alpha-alumina, pair made of a Mg dopant on an Al site and a Zn dopant on an Al site (Mg_{Al}–Zn_{Al}), charge +1, spin 3/2, about C1 symmetry, nucleus: O with 3 Al at 1.88 to 2.05 Å, 6.18 Å from the atom with the most spin | PBEsol on HSE06 geometries | isotropic hyperfine interaction with the oxygen-17 nucleus -6.77 MHz | electron–nuclear dipolar coupling constant T for ¹⁷O (A∥ = A_iso + 2T) -24.3 MHz | ¹⁷O quadrupole coupling constant -7.12 MHz | N↑ − N↓ in the atom's Voronoi cell 0.463 electrons
HfSiO4 in I41/amd, P on Si's site next to P on Si's site, charge -1, spin 1/2, about C1 symmetry, nucleus: O with 1 P at 1.58 Å and 2 Hf at 2.17 to 2.35 Å, 3.15 Å from the atom with the most spin | r2SCAN on HSE06 geometries (remark: this charge is never the stable one; in a test radical the isotropic part was over 25% off the all-electron value) | isotropic hyperfine interaction with the oxygen-17 nucleus -19.8 MHz | electron–nuclear dipolar coupling constant T for ¹⁷O (A∥ = A_iso + 2T) -2.96 MHz
monoclinic zirconia in P21/c, pair made of a F dopant on an O site and a Nb dopant on a Zr site (F_{O}–Nb_{Zr}), charge +1, spin 1/2, on the O site with 3 Zr at a mean 2.09 Å, about C1 symmetry, nucleus: O with 1 Nb at 2.14 Å and 3 Zr at 2.16 to 2.28 Å, 2.14 Å from the atom with the most spin | r2SCAN on HSE06 geometries (remark: in a test radical the isotropic part was over 25% off the all-electron value) | isotropic hyperfine interaction with the oxygen-17 nucleus -3.44 MHz | electron–nuclear dipolar coupling constant T for ¹⁷O (A∥ = A_iso + 2T) -4.29 MHz
monoclinic hafnium oxide, pair made of a La dopant on a Hf site and the Cu interstitial (La_{Hf}–Cu_{i}), charge -1, spin 1/2, about C1 symmetry, nucleus: O with 1 Cu at 1.94 Å, 2 Hf at 2.09 to 2.10 Å and 1 La at 2.42 Å, 1.94 Å from the atom with the most spin | DD-PBE0 on HSE06 geometries (remark: this charge is never the stable one) | isotropic hyperfine interaction with the oxygen-17 nucleus -27.5 MHz | electron–nuclear dipolar coupling constant T for ¹⁷O (A∥ = A_iso + 2T) -13.3 MHz | ¹⁷O quadrupole coupling constant 3.10 MHz | N↑ − N↓ in the atom's Voronoi cell 0.080 electrons